DFT-r2SCAN gives CdAsS2Br in C2/m, No. 12 an average distance from As to its 5 nearest neighbors of 2.608 Å. DFT-r2SCAN predicts that Ti4Bi2Sb5As in Amm2, No. 38 has an average distance from As to its 5 nearest neighbors of 2.853 Å.